{"formula": "Pb3SnS4", "sg": "R-3m", "case": "-1.2% biaxial strain in the (0001) plane", "xc": "r2SCAN meta-GGA", "energy difference ΔE with respect to the unstrained lattice [meV/atom]": 2.007, "average of the two in-plane principal stresses (tension taken as positive) [GPa]": -1.034}